Simulation summary

When an InSn3Se4(110) slab (P4/mmm, No. 123) (14.8 Å film) is calculated with r2SCAN, the mean distance to the nearest neighbour is 2.844 Å, the distance between the film's outermost nuclei is 11.83 Å and the shortest distance between two atoms is 2.777 Å.